formula & space group & theory & remark & result & expt. \\
\hline
BaFe2(P2O7)2 & P-1 & r²SCAN+U and HSE06 & - & ε$_{∞}$ 2.88; ε$_{ionic}$ 5.53; refractive index n 1.70; refractive index anisotropy (Δn) 0.041; electronic zero-frequency reflectivity R(0) 0.067; α$_{e}$ 26.1 Å³ per formula unit & - \\
BaRuF$_{6}$ & R-3m, #166 & r²SCAN and HSE06 & has imaginary modes & ε$_{∞}$ 2.57; refractive index n 1.60; refractive index anisotropy (Δn) 0.048; electronic zero-frequency reflectivity R(0) 0.054; α$_{e}$ 9.57 Å³ per formula unit; maximum polar LO phonon wavenumber 646 cm⁻¹ & - \\
δ-strontium metasilicate & - & r²SCAN & - & ε$_{∞}$ 2.73; ε$_{ionic}$ 5.24; refractive index n 1.65; refractive index anisotropy (Δn) 0.027; electronic zero-frequency reflectivity R(0) 0.060; α$_{e}$ 6.19 Å³ per formula unit & SrSiO3 (monoclinic): refractive index = 1.637 (at 589 nm, larger of two listed indices) \\
Ag$_{3}$Sn$_{2}$Si$_{3}$P$_{6}$ & I-43m, #217 & r²SCAN & - & ε$_{∞}$ 20.5; ε$_{ionic}$ 3.27; refractive index n 4.53; refractive index anisotropy (Δn) 0.000; electronic zero-frequency reflectivity R(0) 0.408; α$_{e}$ 58.3 Å³ per formula unit & - \\
Cs$_{2}$AgNbS$_{4}$ & Fddd, #70 & r²SCAN and r²SCAN+rVV10 & - & ε$_{∞}$ 3.93; ε$_{ionic}$ 2.48; refractive index n 1.98; refractive index anisotropy (Δn) 0.280; electronic zero-frequency reflectivity R(0) 0.109; α$_{e}$ 29.9 Å³ per formula unit & - \\
Al$_{2}$TiCl$_{8}$ & C2/c, #15 & r²SCAN+U+rVV10 and HSE06 & - & ε$_{∞}$ 2.71; ε$_{ionic}$ 1.15; refractive index n 1.64; refractive index anisotropy (Δn) 0.070; electronic zero-frequency reflectivity R(0) 0.059; α$_{e}$ 24.4 Å³ per formula unit & - \\
RbMgBO$_{3}$ & P2$_{1}$3, #198 & HSE06 & - & ε$_{∞}$ 2.42; refractive index n 1.56; refractive index anisotropy (Δn) 0.000; electronic zero-frequency reflectivity R(0) 0.047; α$_{e}$ 6.40 Å³ per formula unit & - \\
Ba3Hf2TiO9 & P-3m1 & r²SCAN & - & ε$_{∞}$ 4.79; ε$_{ionic}$ 59.1; refractive index n 2.19; refractive index anisotropy (Δn) 0.004; electronic zero-frequency reflectivity R(0) 0.139; α$_{e}$ 27.8 Å³ per formula unit & - \\
SrB2Se4 & Cc & HSE06 & - & ε$_{∞}$ 5.17; refractive index n 2.27; refractive index anisotropy (Δn) 0.162; electronic zero-frequency reflectivity R(0) 0.151; α$_{e}$ 22.9 Å³ per formula unit & - \\
La$_{2}$Ti$_{3}$O$_{9}$ & P-1, #2 & HSE06 & - & ε$_{∞}$ 4.35; refractive index n 2.09; refractive index anisotropy (Δn) 0.120; electronic zero-frequency reflectivity R(0) 0.124; α$_{e}$ 23.3 Å³ per formula unit & - \\
yttrium calcium oxyborate & Cm, #8 & HSE06 & - & ε$_{∞}$ 2.90; refractive index n 1.70; refractive index anisotropy (Δn) 0.038; electronic zero-frequency reflectivity R(0) 0.068; α$_{e}$ 20.6 Å³ per formula unit & size of the birefringence = 0.041 (single crystal, at 1064 nm); Ca4YO(BO3)3 (Cm): refractive index = 1.7256 (single crystal, at 1061 nm, greatest principal value, Nd-doped) \\
SrZnAsF & P4/nmm & r²SCAN & - & ε$_{∞}$ 6.84; ε$_{ionic}$ 8.90; refractive index n 2.62; refractive index anisotropy (Δn) 0.675; electronic zero-frequency reflectivity R(0) 0.200; α$_{e}$ 12.1 Å³ per formula unit & - \\
TlPd$_{2}$Se$_{3}$ & P-3m1, #164 & r²SCAN & - & ε$_{∞}$ 22.2; ε$_{ionic}$ 5.40; refractive index n 4.71; refractive index anisotropy (Δn) 0.178; electronic zero-frequency reflectivity R(0) 0.422; α$_{e}$ 29.7 Å³ per formula unit & - \\
caoxite (CaC$_{2}$O$_{4}$·3H$_{2}$O) & - & r²SCAN and r²SCAN+rVV10 & - & ε$_{∞}$ 2.35; ε$_{ionic}$ 2.64; refractive index n 1.53; refractive index anisotropy (Δn) 0.078; electronic zero-frequency reflectivity R(0) 0.044; α$_{e}$ 11.4 Å³ per formula unit & - \\
Ca$_{11}$(CN$_{2}$)$_{2}$N$_{6}$ & P4$_{2}$/mnm, #136 & r²SCAN & - & ε$_{∞}$ 5.01; ε$_{ionic}$ 10.5; refractive index n 2.24; refractive index anisotropy (Δn) 0.117; electronic zero-frequency reflectivity R(0) 0.146; α$_{e}$ 51.2 Å³ per formula unit & - \\
LiO3 & Imm2 & HSE06 & - & ε$_{∞}$ 2.86; refractive index n 1.69; refractive index anisotropy (Δn) 0.454; electronic zero-frequency reflectivity R(0) 0.066; α$_{e}$ 3.55 Å³ per formula unit & - \\